At the DD-RSH-CAM level, La at the Ge position in Ge$_{4}$SeS$_{3}$ (P$\bar{1}$, No. 2) (ordered alloy, Wyckoff position 2i, coordinated by 3 S at an average distance of 2.44 Å) shows a closest lanthanum–sulfur distance, charge state +1 of 2.86 angstrom and an off-center distance of the La dopant, charge state +1 of 0.56 angstrom.